Crystal & Symmetry & Method & Remark & Result \\
\hline
TlMnH₂Cl₈ & C2/m, #12 & r2SCAN+U+rVV10 & - & calculated E_g^dir 1.12 eV; calculated SOC-corrected band gap 1.12 eV \\
Tl₅US₅ & C2/m, #12 & HSE06 & - & calculated E_g^dir 2.10 eV \\
CsMnF₄·2H₂O & C2/c, #15 & r2SCAN+U & - & calculated E_g^dir 2.32 eV \\
Li₃NdBi₂S₆ & C2/m, #12 & HSE06 & 4f levels left out & calculated E_g^dir 2.90 eV \\
Ba₂InTe₄ & P-1, #2 & HSE06 & - & calculated E_g^dir 1.18 eV; calculated SOC-corrected band gap 1.09 eV; calculated direct gap E_g,dir with spin-orbit coupling included 1.09 eV \\
Sr₂SnTe₃ & Immm, #71 & HSE06 & - & calculated E_g^dir 1.67 eV; calculated SOC-corrected band gap 1.55 eV; calculated direct gap E_g,dir with spin-orbit coupling included 1.62 eV \\
Li₃Mg₅PbBi₃ & R3m, #160 & HSE06 & - & calculated E_g^dir 0.65 eV; calculated SOC-corrected band gap 0.15 eV; calculated direct gap E_g,dir with spin-orbit coupling included 0.15 eV \\
CsLiBaF₄ & Cmcm, #63 & HSE06 & - & calculated E_g^dir 8.23 eV; calculated SOC-corrected band gap 8.13 eV \\
MnFeCl6 & C2/m & HSE06 & - & calculated E_g^dir 1.85 eV \\
Tl₂CeNpSe₄ & P2/m, #10 & r2SCAN+rVV10 & - & calculated E_g^dir 0.89 eV \\
NaNpO(PO₄) & C2/c, #15 & HSE06 & - & calculated E_g^dir 3.30 eV \\
Na₂FeSnO₄ & P2/m, #10 & HSE06 & - & calculated E_g^dir 1.78 eV; calculated SOC-corrected band gap 1.71 eV \\
2H delafossite copper indium oxide & - & HSE06 & - & calculated E_g^dir 2.63 eV; calculated SOC-corrected band gap 1.67 eV \\
KC₆HO₄Cl₂·2H₂O & P2₁/c, #14 & HSE06 & - & calculated E_g^dir 2.25 eV; calculated SOC-corrected band gap 2.25 eV \\
BaSrS2 & P4/nmm & HSE06 & - & calculated E_g^dir 3.17 eV; calculated SOC-corrected band gap 3.13 eV \\
KPH4 & Cmcm & HSE06 & - & calculated E_g^dir 3.39 eV; calculated SOC-corrected band gap 3.14 eV \\
TlSb(AsO₄)₂ & P-3, #147 & HSE06 & - & calculated E_g^dir 4.55 eV; calculated SOC-corrected band gap 3.55 eV; calculated direct gap E_g,dir with spin-orbit coupling included 4.54 eV \\
BaSrRhAs & Amm2, #38 & HSE06 & - & calculated E_g^dir 0.50 eV; calculated SOC-corrected band gap 0.10 eV; calculated direct gap E_g,dir with spin-orbit coupling included 0.51 eV \\
C₉H₈ClCoN₃O₃ & Cc, #9 & HSE06 & - & calculated E_g^dir 3.57 eV \\
In₂TiO₃ & Pnma, #62 & HSE06 & - & calculated E_g^dir 1.68 eV; calculated SOC-corrected band gap 1.60 eV \\
C8H12N2O6 & P21 & HSE06 & - & calculated E_g^dir 5.93 eV; calculated SOC-corrected band gap 5.90 eV \\
GdNpCl₆ & C2, #5 & HSE06 & - & calculated E_g^dir 3.65 eV \\
Rb3Mo2Br9 & P63/mmc & HSE06 & - & calculated E_g^dir 3.26 eV \\
Sn(SeO3)2 & R3 & HSE06 & - & calculated E_g^dir 4.70 eV; calculated SOC-corrected band gap 4.57 eV; calculated direct gap E_g,dir with spin-orbit coupling included 4.65 eV \\